Calculated properties

formula; case; functional; remark; electron-impact total ionization cross section (TICS) at 100 eV [Å²]; electron-impact total ionization cross section (TICS) at 200 eV [Å²]; electron-impact total ionization cross section (TICS) at 500 eV [Å²]; electron-impact total ionization cross section (TICS) at 1000 eV [Å²]
gaseous Ti(SiCl3)Cl3; name: trichloro(trichlorosilyl)titanium; binary-encounter-Bethe (BEB) theory on G0W0 levels//ωB97X-D3(BJ); not checked against measurements; 25.1; 19.4; 11.1; 6.68
gaseous InH3(AsH3); name: (arsine)trihydridoindium; binary-encounter-Bethe (BEB) theory on G0W0 levels//ωB97X-D3(BJ); not checked against measurements; 10.5; 8.14; 4.78; 2.91
gaseous MoF5(hmds); name: (bis(trimethylsilyl)amido)pentafluoromolybdenum; binary-encounter-Bethe (BEB) theory on Hartree-Fock orbitals with an ωB97M-V threshold; not checked against measurements; 30.0; 25.3; 15.5; 9.61
gaseous AlH2(OH); name: dihydrido(hydroxo)aluminium; binary-encounter-Bethe (BEB) theory on G0W0 levels//ωB97X-D3(BJ); not checked against measurements; 5.52; 4.35; 2.54; 1.54
gaseous Zn(CH2SiMe3)Cl; name: chloro(trimethylsilylmethyl)zinc; binary-encounter-Bethe (BEB) theory on G0W0 levels//ωB97X-D3(BJ); not checked against measurements; 21.4; 17.0; 10.2; 6.28
gaseous SiF2BrI; name: bromodifluoroiodosilane; binary-encounter-Bethe (BEB) theory on G0W0 levels//ωB97X-D3(BJ); not checked against measurements; 12.8; 10.1; 5.97; 3.63
gaseous ScCl3(CO); name: carbonyltrichloroscandium; binary-encounter-Bethe (BEB) theory on G0W0 levels//ωB97X-D3(BJ); not checked against measurements; 15.8; 12.5; 7.29; 4.41
gaseous C6F12O; name: perfluoro(2-methyl-3-pentanone); binary-encounter-Bethe (BEB) theory on G0W0 levels//ωB97X-D3(BJ); not checked against measurements; 23.0; 21.5; 14.4; 9.25
gaseous Sb(OMe)3; name: trimethoxoantimony; binary-encounter-Bethe (BEB) theory on G0W0 levels//ωB97X-D3(BJ); not checked against measurements; 18.3; 14.9; 8.87; 5.41
gaseous CoCl3; name: cobalt trichloride; binary-encounter-Bethe (BEB) theory on G0W0 levels//ωB97X-D3(BJ); not checked against measurements; 12.5; 10.2; 6.22; 3.85
gaseous InCl3(PH3); name: trichloro(phosphine)indium; binary-encounter-Bethe (BEB) theory on G0W0 levels//ωB97X-D3(BJ); not checked against measurements; 18.2; 14.2; 8.31; 5.04
gaseous TaO2(OH); name: hydroxodioxotantalum; binary-encounter-Bethe (BEB) theory on G0W0 levels//ωB97X-D3(BJ); not checked against measurements; 10.1; 8.55; 5.29; 3.27